Simulation summary

ZnAlAsSe (Pmm2)
functional: a fit to the RPA's screening (on r2SCAN's bands)
range-separation parameter μ: 1.20 Å⁻¹

P2Cl4 (P2_1/c)
functional: a fit to the RPA's screening (on r2SCAN's bands)
range-separation parameter μ: 1.21 Å⁻¹

Cd3ZnTe4 (I-42m)
functional: a fit to the RPA's screening (on r2SCAN's bands)
range-separation parameter μ: 1.15 Å⁻¹

HgSH (P2_1/c)
functional: a fit to the RPA's screening (on r2SCAN's bands)
range-separation parameter μ: 1.19 Å⁻¹

Cd3SiO5 (P4/nmm)
functional: a fit to the RPA's screening (on r2SCAN's bands)
range-separation parameter μ: 1.40 Å⁻¹

GeSi2Se6 (C2/c)
functional: a fit to the RPA's screening (on r2SCAN's bands)
range-separation parameter μ: 1.18 Å⁻¹

NaOCN (R3m)
functional: a fit to the RPA's screening (on r2SCAN's bands)
range-separation parameter μ: 1.36 Å⁻¹

KCdGeAs2 (P-1)
functional: a fit to the RPA's screening (on r2SCAN's bands)
range-separation parameter μ: 1.17 Å⁻¹

In3GaO6 (R-3)
functional: a fit to the RPA's screening (on r2SCAN's bands)
range-separation parameter μ: 1.41 Å⁻¹

InAl2P3 (Cc)
functional: a fit to the RPA's screening (on r2SCAN's bands)
range-separation parameter μ: 1.20 Å⁻¹

In4SnSe8 (R3m)
functional: a fit to the RPA's screening (on r2SCAN's bands)
range-separation parameter μ: 1.21 Å⁻¹

tetragonal KN3
functional: a fit to the RPA's screening (on r2SCAN's bands)
range-separation parameter μ: 1.36 Å⁻¹

SiBrCl2 (P2_1/c)
functional: a fit to the RPA's screening (on r2SCAN's bands)
range-separation parameter μ: 1.21 Å⁻¹

Pd2S3 (Pmmn)
functional: a fit to the RPA's screening (on r2SCAN's bands)
range-separation parameter μ: 1.27 Å⁻¹

chalcopyrite-type LiPN2
functional: a fit to the RPA's screening (on r2SCAN's bands)
range-separation parameter μ: 1.43 Å⁻¹

Mg4CdO5 (C2/m)
functional: a fit to the RPA's screening (on r2SCAN's bands)
range-separation parameter μ: 1.45 Å⁻¹

Al2GeSe (I-42d)
functional: a fit to the RPA's screening (on r2SCAN's bands)
range-separation parameter μ: 1.15 Å⁻¹

AgCd2AlTe4 (I-42m)
functional: a fit to the RPA's screening (on r2SCAN's bands)
range-separation parameter μ: 1.14 Å⁻¹

SiBr2Cl2 (C2/c)
functional: a fit to the RPA's screening (on r2SCAN's bands)
range-separation parameter μ: 1.22 Å⁻¹

Li6ZnO4 (P4_2/nmc)
functional: a fit to the RPA's screening (on r2SCAN's bands)
range-separation parameter μ: 1.35 Å⁻¹

ZnAl2GeN4 (I-42m)
functional: a fit to the RPA's screening (on r2SCAN's bands)
range-separation parameter μ: 1.42 Å⁻¹

Sc2Ge2O7 (Fd-3m)
functional: a fit to the RPA's screening (on r2SCAN's bands)
range-separation parameter μ: 1.48 Å⁻¹

CaV2O6 (C2/m)
functional: a fit to the RPA's screening (on r2SCAN's bands)
range-separation parameter μ: 1.33 Å⁻¹

Y2Zr8O19 (P-4m2)
functional: a fit to the RPA's screening (on r2SCAN's bands)
range-separation parameter μ: 1.46 Å⁻¹